formula & system & theory & remark & result \\
\hline
AlMe3 adsorbed on amorphous HfO2 with 6.7 F per nm² & coverage 0.84 × 10¹⁴ cm⁻², molecular state & HSE06-D3//r2SCAN+rVV10 & not checked against measurements; one small patch, and a learned potential made the glass; the surface is metastable, as it has a lower form & E(adsorbate/surface) − E(surface) − ½E(Al2Me6) -1.32 eV \\
pristine (11$\bar{2}$0) facet of GaN & reaction AlCH3(g) → AlCH3* (adsorption of a growth species), computational cell spanning 1.14 nm^2 & r2SCAN+rVV10 & not checked against measurements & adsorption energy (negative if bound) -3.14 eV \\
atomic H on the stepped Mo(321) surface & 1.8 H/nm², most stable site & rev-vdW-DF2 & this method missed its lab check on pure metals & adsorption energy of H relative to ½ H$_{2}$(g) (negative = exothermic) -0.75 eV \\
AlMe2Cl adsorbed on bare rutile GeO2(110) & coverage 0.93 × 10¹⁴ cm⁻², molecular state & r2SCAN+rVV10 & not checked against measurements; depends on the slab's thickness; at best metastable, as a reacted form is lower in r2SCAN+rVV10 & adsorption energy with respect to 1/2 (AlMe2Cl)2(g) -1.66 eV \\